Simulation summary

Task: estimate the HSE06 result for the (11-20) surface of CoAgCu2 [R3m] (6.5 Å film).
Answer: E_vac − EF 4.09 eV

Q: What does TM give for a (001) slab of orthorhombic MoCoNi2 [Cmcm, no. 63] (d_slab = 8.3 Å)?
A: The E_vac − EF is 5.17 eV.